Q: What does r²SCAN give for an O atom (bonded to 3 In and 1 Ga at 2.07 to 2.27 Å) in glassy InGaZnO4 (defect-free, melt-quenched sample 8) (remark: such values missed their lab check; a learned potential made the glass)?
A: The ¹⁷O quadrupole coupling C_Q (eQV_zz/h) is -2.29 MHz and the η (EFG) is 0.41.